Calculated properties

* bare Ru(0001) slab, reaction Ru(acac)3 → C15H20O6Ru* + H* (by C-H scission; Ru(acac)3 = tris(acetylacetonato)ruthenium) at a full inhibitor layer of (dimethylamino)trimethylsilane (bound by SiMe3(NMe2) → SiC5H14N* + ½ H2; 1.9 per nm²), lateral cell area: 1.57 nm²: rev-vdW-DF2//r²SCAN+rVV10 (remark: not checked against measurements; an unconfirmed saddle; the inhibitors move aside, over an unknown barrier) ΔE‡ relative to the separated reactants 0.28 eV, activation energy from the adsorbed state 1.13 eV, change in transition-state energy due to the inhibitor (inhibited − uninhibited, most favorable site on each) 3.17 eV
* amorphous HfO2 surface with an OH density of 6.7 nm⁻², reaction Hf(NMe2)4 → HfC8H24N4(H)* (in which the surface's O-H bond parts, with what it took from the surface in brackets; Hf(NMe2)4 = tetrakis(dimethylamido)hafnium) at a full inhibitor layer of butyltrihydroxysilane (bound by Si(nBu)(OH)3 + OH* → SiC4H11O3* + H2O; 4.2 per nm²), less one molecule per cell,, lateral cell area: 1.19 nm²: r²SCAN+rVV10 (remark: not checked against measurements; from a constrained structure, not a true saddle; one patch of a glass that a learned potential made; the reference layer relaxed to a lower form) ΔE‡ relative to the separated reactants -0.84 eV, activation energy from the adsorbed state 0.14 eV
* amorphous SiO2 surface with an OH density of 4.1 nm⁻², tricarbonyl(trimethylenemethane)ruthenium adsorbed on a full inhibitor layer of benzoic acid (bound by PhCOOH + OH* → C7H5O2* + H2O; 3.4 per nm²), less one molecule per cell,, lateral cell area: 1.45 nm²: transition-state theory on HSE06-D3(BJ)//r²SCAN+rVV10 (remark: not checked against measurements; one patch of a glass that a learned potential made; the slab has a lower form; with estimated vibrations) Arrhenius activation energy for molecular desorption (250 °C) 0.76 eV, lg(k_des/s⁻¹), molecular desorption, T = 150 °C 8.5, lg(k_des/s⁻¹), molecular desorption, T = 250 °C 10.2, lg(k_des/s⁻¹), molecular desorption, T = 350 °C 11.4
* bare W(110) slab, reaction [C2H3O2]* + HfCp(OMe)3 → OMe* + [C2H3O2]Hf(C5H5)(OMe)2* (HfCp(OMe)3 = (cyclopentadienyl)trimethoxohafnium) at a full inhibitor layer of acetic acid (bound by AcOH → C2H3O2* + ½ H2; 7.4 per nm²), less one molecule per cell,, supercell area 1.48 nm², p_gas = 10 Pa: transition-state theory on r²SCAN+rVV10 (remark: not checked against measurements; from a constrained structure, not a true saddle; with estimated vibrations) log10 of the surface reaction rate constant relative to the adsorbed state, k in s⁻¹, T = 250 °C -36.4